| Compound | Space group | Case | Method | Remark | IP [eV] |
|---|---|---|---|---|---|
| Fe2(SeO4)3 | P21/c | (001) surface, ending in O over O and 2 O, from the bulk band edges | HSE | - | 9.92 |
| KSmP4O12 | C2/c | (110) slab, O termination above Sm, from the bulk band edges | r²SCAN | 4f levels left out | 7.56 |
| AgPtTeO6 | C2/c | (110) slab, PtO (out of PtTeO2) termination above half a layer of O, half a layer of O, TeO (out of PtTeO2) and O, from the bulk band edges | r²SCAN | - | 6.31 |
| Rb2MnTe2 | Ibam | (130) slab, Rb termination above half a layer of Te and RbTe, from the bulk band edges | r2SCAN+rVV10 | - | 3.40 |
| Ba3Ca2Si2N6 | C2/c | (11-1) slab, half a layer of Ca termination above N, from the bulk band edges | HSE | - | 2.24 |
| ScAl7N8 | Cm | (021) slab, ScAl3N4 termination above N, from the bulk band edges | HSE | - | 5.72 |
| BaCaMgSbAs | Cmc2_1 | (100) slab, BaCaMgSbAs termination above BaCaMgSbAs, from the bulk band edges | HSE | - | 3.92 |
| Ag2BeSiS4 | I-4 | (001) surface, ending in half a plane of AgBe over 2 S, from the bulk band edges | HSE | - | 6.93 |
| Gd2W4O15 | P-1 | (010) slab, O termination above O and W, from the bulk band edges | HSE | - | 8.77 |
| Sr2Fe3O3Se2 | Pbam | (110) slab, SrSe termination above O, from the bulk band edges | HSE | - | 4.15 |
| PbSb2O6-type strontium metaantimonate | P-31m | (10-11) slab, O termination above O and Sb, from the bulk band edges | r²SCAN | - | 7.91 |
| Ni2GaSbO6 | R3 | (11-20) slab, O termination above O, O and Ni2GaSb, from the bulk band edges | HSE | - | 8.41 |
| MgGa2SiAs4 | I-42m | (110) slab, MgSiAs2 termination above As, from the bulk band edges | r²SCAN | - | 5.15 |
| BaSrSnSe4 | Ama2 | (010) slab, half a layer of Ba termination above Se, from the bulk band edges | r2SCAN+rVV10 | - | 4.57 |
| ZnSO4 | Cmcm | (111) surface, ending in half a plane of Zn over O, from the bulk band edges | HSE | - | 9.16 |
| neighborite (sodium magnesium fluoride) | - | (100) slab, 2 F termination above Na, from the bulk band edges | r²SCAN | - | 9.39 |
| KHC2O4 (potassium hydrogen oxalate) | P2_1/c | (10-2) slab, O termination above C, from the bulk band edges | HSE | - | 7.49 |
| Ba2CuO3 | Immm | (001) slab, BaO termination above CuO, from the bulk band edges | r²SCAN | - | 2.04 |
| C8H4O4Sn | C2 | (20-1) slab, H (out of HC) termination above HO (out of HCO), C, C (out of HCO), C (out of HC) and C, from the bulk band edges | HSE | - | 6.68 |
| Ba2CuF6 | Cmce | (311) slab, F termination above 2 F, from the bulk band edges | r²SCAN | - | 5.99 |
| Sm2OS2 | P2_1/c | (100) slab, S termination above Sm, from the bulk band edges | HSE | 4f levels left out | 5.52 |
| SrCaCu2As2 | P-3m1 | (10-11) slab, half a layer of Ca termination above Cu, from the bulk band edges | r²SCAN | - | 2.28 |
| CsHg5Cl11 | C2/m | (110) slab, Cl termination above HgCl, from the bulk band edges | HSE | - | 8.06 |
| LaBO3 | Pnma | (101) surface, ending in 2 O over La, from the bulk band edges | r²SCAN | - | 5.88 |
| double perovskite NaLa2IrO6 | - | (010) slab, O termination above O and La, from the bulk band edges | HSE | - | 5.44 |
| HgCdO2 | C2/m | (31-1) slab, O termination above HgCd, from the bulk band edges | HSE | - | 6.03 |
| Ag2SiTe3 | P21/c | (001) surface, ending in Ag over Te, from the bulk band edges | r2SCAN+rVV10 | - | 4.89 |
| double perovskite Sr2TmSbO6 | - | (10-1) slab, O termination above O and O, from the bulk band edges | r²SCAN | 4f levels left out | 6.48 |
| AgZnF3 | Pm-3m | (210) slab, AgF termination above ZnF2, from the bulk band edges | HSE | - | 8.37 |
| CuAuSe4 | P2_1/m | (001) slab, Se termination above Cu, from the bulk band edges | r²SCAN | - | 4.98 |
| Bi4Ge3O12 (bismuth germanate) | I-43d | (100) slab, half a layer of Bi termination above O (out of GeO4), half a layer of O, half a layer of Ge, 2 O, half a layer of O, 2 Bi, GeO3 (out of GeO4), half a layer of Bi and 2 O, from the bulk band edges | r²SCAN | - | 5.91 |
| SrBiO2Br | Cmcm | (010) surface, ending in Br over Sr, from the bulk band edges | HSE | - | 6.88 |